DFT results

With optB88-vdW on rev-vdW-DF2 geometries, we obtain for an ordered monolayer of the phosphonic acid C18H39O3P (R-PO(OH)2 → RPO3* + H2, R = octadecyl) on pristine (111) facet of Al (coverage 3.63 molecules nm⁻², 1 per surface cell) (remark: this kind of calculation missed its lab check; such changes were mostly too negative; noisy by about 0.05 eV; a thicker slab binds a little more weakly) a work function change upon coating of -1.10 eV. Calculations on an ordered monolayer of the amine C8H19N (R-NH2 → RNH2*, R = octyl) on bare tetragonal W2N(001), of the β-Mo2N type (3.64 molecules per nm², 2 per cell) with BEEF-vdW on rev-vdW-DF2 geometries (remark: this kind of calculation missed its lab check; such changes were mostly too negative) yield a work function change upon coating of -2.21 eV. With optB88-vdW on rev-vdW-DF2 geometries, we obtain for an ordered monolayer of the carboxylic acid C9H18O2 (R-COOH → RCOO* + ½ H2, R = octyl) on bare Mo<sub>2</sub>N(001) in its β phase (coverage 5.54 molecules nm⁻², 1 per surface cell) (remark: this kind of calculation missed its lab check; r2SCAN+rVV10's magnetism here may be an artefact; such changes were mostly too negative; noisy by about 0.05 eV) a work function change upon coating of -0.96 eV. Calculations on an ordered monolayer of the carboxylic acid C11H5F17O2 (R-COOH → RCOO* + ½ H2, R = 1H,1H,2H,2H-perfluorodecyl) on pristine (110) facet of Cu (coverage 3.19 molecules nm⁻², 2 per surface cell) with BEEF-vdW on rev-vdW-DF2 geometries (remark: this kind of calculation missed its lab check; such changes were mostly too negative; a thicker slab binds a little more weakly) yield a work function change upon coating of 1.40 eV.